intermetallic Zn2Al5 (space group C2/m) by PBEsol → average volume per atom 15.5 Å3/atom